First-principles data

DFT-r2SCAN predicts that I_i in NiAl (space group Pm-3m) (another low site, I takes a site of Al and pushes that atom out, I next to 8 Ni and 7 Al, one Al atom moved from its own site to a site of Ni, host Ni displaced off the lattice sites, 0.19 Å from the nearest ideal Al site) has a shortest I-Ni distance of 2.50 Å, a shortest I-Al distance of 2.85 Å and a distance of I from the nearest vacated Ni site of 2.4 Å.